With r²SCAN+rVV10, we obtain for the band of the Si-O stretch of OH bonded to Si (mixed with the bend of OH bonded to Si; motion of the slab's own bonds; the lower in wavenumber of 2 such; one mode per cell) at the reacting site after the step Zr-O-H* + HfCl4 → Zr-O-HfCl3* + HCl (earlier: ZrCl4 binds at O-H and loses Cl as HCl, then H2O replaces the grafted group's Cl with OH, releasing HCl (three times)) on alpha-cristobalite SiO₂ (101) surface carrying 4.9 × 10¹⁴ single silanols/cm² (1.6 nm² cell) (remark: the product may have lower forms) a mean bond distance of the stretching bonds of 1.627 Å, a Cartesian force constant of the bonded pair projected onto the bond axis of 26.4 eV/Å² and a proportion of the band due to the named motion of 45 %.

Calculations on the band of the C-H stretch of CH3 bonded to N (mixed with the antisymmetric C-H stretch of CH3 bonded to N; the 2nd highest in wavenumber of 4 such; 2 modes per cell) at the reacting site after the step Hf(NMe2)4 → Hf(NMe2)3* + NMe2* on O/Ru(0001) at θ = 1/4 ML, hcp hollow sites, (2×2) (1.0 nm² cell) with PBEsol (remark: the product may have lower forms) yield a mean bond distance of the stretching bonds of 1.113 Å.

With rev-vdW-DF2, we obtain for the band of the antisymmetric Hf-Cl stretch of Cl bonded to Hf (mixed with the antisymmetric In-O stretch of O bonded to Hf and three In; the higher in wavenumber of 2 such; one mode per cell) at the reacting site after the step O-H* + HfCl4 → O-HfCl3* + HCl on hydroxylated (111) facet of bixbyite-structured In₂O₃ with 3.4 bridged OH groups/nm² (1.8 nm² cell) (remark: the product may have lower forms) a mean bond distance of the stretching bonds of 2.359 Å.

Calculations on the band of the symmetric C-H stretch of CH3 bonded to C (4 modes per cell) at the reacting site after the step Si-H* + Ir(acac)3 → Si-Ir(acac)2* + Hacac on H-terminated Si(100)-(2×1) (one H per dimer atom) (1.2 nm² cell) with PBEsol (remark: the product may have lower forms) yield a mean bond distance of the stretching bonds of 1.104 Å.

Calculations on the band of the antisymmetric Zn-F stretch of F bonded to three Zn (mixed with the skeletal bend at Zn bonded to four F and O; skeletal bend at Zn bonded to two F and two O; 10 modes per cell) on fluorinated wurtzite ZnO(10-10), with 11.9 F per nm² (1.3 nm² cell) with r²SCAN+rVV10 yield a mean bond distance of the stretching bonds of 2.014 Å and a Cartesian force constant of the bonded pair projected onto the bond axis of 4.1 eV/Å².

Calculations on the band of the antisymmetric N-H stretch of weakly hydrogen-bonded NH2 bonded to Si (5 modes per cell) at the reacting site before the step N-MoF5* + NH3 → N-MoF4(NH2)* + HF (earlier: MoF6 binds at N-H and loses F as HF; one surface proton had also moved) on β-Si3N4(0001) with 6.0 NH2 and 6.0 NH per nm² (1.5 nm² cell) with PBEsol yield a mean bond distance of the stretching bonds of 1.021 Å.

With PBEsol, we obtain for the band of the antisymmetric Hf-O stretch of O bonded to four Hf (mixed with the Hf-O stretch of OH bonded to two Hf; one mode per cell) at the reacting site after the step O-HfCl3* + H2O → O-HfCl2(OH)* + HCl (earlier: HfCl4 binds at O-H and loses Cl as HCl) on hydroxylated m-HfO₂(-111) with 2.3 terminal and 2.3 bridging OH groups per nm² (1.3 nm² cell) (remark: the product may have lower forms) a mean bond distance of the stretching bonds of 2.235 Å.

With rev-vdW-DF2, we obtain for the band of the Ga-O stretch of O bonded to Ga and Si (one mode per cell) at the reacting site after the step O-SiH3* + H2O → O-SiH2(OH)* + H2 (earlier: SiH3(NiPr2) binds at O-H and loses NiPr2 as HNiPr2) on amorphous InGaZnO₄ surface with 6.9 OH groups per nm² (1.2 nm² cell) (remark: one small patch, and a learned potential made the glass; the product may have lower forms) a mean bond distance of the stretching bonds of 1.809 Å.

Calculations on the band of the O-H stretch of weakly hydrogen-bonded OH bonded to two Al (one mode per cell) at the reacting site after the step O-H* + SiPh(OMe)3 → O-SiPh(OMe)2* + MeOH on hydroxylated α-Al₂O₃(0001) slab bearing 15.3 bridging OH per square nanometer of surface (1.4 nm² cell) with r²SCAN+rVV10 (remark: the product may have lower forms) yield a mean bond distance of the stretching bonds of 0.960 Å, a Cartesian force constant of the bonded pair projected onto the bond axis of 48.9 eV/Å² and a H···C H-bond distance of 2.28 Å.

With r²SCAN+rVV10, we obtain for the band of the N-H stretch of weakly hydrogen-bonded NH bonded to three Al (one mode per cell) at the reacting site before the step N-H* + N-Hf(NH2)3* → (N)2Hf(NH2)2* + NH3 (earlier: HfCl4 binds at N-H and loses Cl as HCl, then NH3 replaces the grafted group's Cl with NH2, releasing HCl (three times)) on AlN(10-10) with 1 ML NH₂ atop surface Al and 1 ML H atop surface N (one per site) (0.9 nm² cell) a mean bond distance of the stretching bonds of 1.026 Å, a Cartesian force constant of the bonded pair projected onto the bond axis of 37.7 eV/Å² and a H···N H-bond distance of 2.57 Å.